When Al3ZnIn2 [#123] is calculated with PBEsol, the volume is 19.2 Å³ per atom.
When BaTiN2 [#122] is calculated with PET-MAD-S 1.6 (machine-learned potential), the volume is 17.0 Å³ per atom.